We ran r2SCAN with spin–orbit coupling on electrons in the conduction band of CaV2O6 (calcium metavanadate) (space group C2/m) (remark: The electrons are so heavy that they may hop rather than move in bands, which the calculation assumes) and found that its thermoelectric power at 900 K and a carrier density of 1e+18 cm⁻³ is -897 uV/K, its thermoelectric power at 900 K and a carrier density of 1e+19 cm⁻³ is -699 uV/K, its thermoelectric power at 900 K and a carrier density of 1e+20 cm⁻³ is -500 uV/K and its thermoelectric power at 900 K and a carrier density of 1e+21 cm⁻³ is -300 uV/K.

We ran HSE06 with spin–orbit coupling on electrons in the conduction band of BiInSe2 (space group C2/m) and found that its thermoelectric power at 900 K and a carrier density of 1e+18 cm⁻³ is 26 uV/K, its thermoelectric power at 900 K and a carrier density of 1e+19 cm⁻³ is 24 uV/K, its thermoelectric power at 900 K and a carrier density of 1e+20 cm⁻³ is -8 uV/K and its thermoelectric power at 900 K and a carrier density of 1e+21 cm⁻³ is -42 uV/K.

We ran r2SCAN with spin–orbit coupling on p-type conduction in Cs2Au2SnS4 (space group Fddd) and found that its thermoelectric power at 900 K and a carrier density of 1e+18 cm⁻³ is 770 uV/K, its thermoelectric power at 900 K and a carrier density of 1e+19 cm⁻³ is 572 uV/K, its thermoelectric power at 900 K and a carrier density of 1e+20 cm⁻³ is 373 uV/K and its thermoelectric power at 900 K and a carrier density of 1e+21 cm⁻³ is 174 uV/K.

We ran r2SCAN with spin–orbit coupling on p-type conduction in LaYZn2As2O2 (space group P4mm) (remark: The undoped crystal's own electrons and holes change the coefficient by 10 μV/K or more up to 10¹⁸ per cm³ at 900 K, and the second set's often at heavier doping and lower temperature too. Those values hang on the gap, and on giving electrons and holes the same relaxation time. r2SCAN usually makes a gap too narrow. HSE06 gives these bands a gap of 1.48 eV) and found that its thermoelectric power at 900 K and a carrier density of 1e+18 cm⁻³ is 663 uV/K, its thermoelectric power at 900 K and a carrier density of 1e+19 cm⁻³ is 486 uV/K, its thermoelectric power at 900 K and a carrier density of 1e+20 cm⁻³ is 293 uV/K and its thermoelectric power at 900 K and a carrier density of 1e+21 cm⁻³ is 120 uV/K.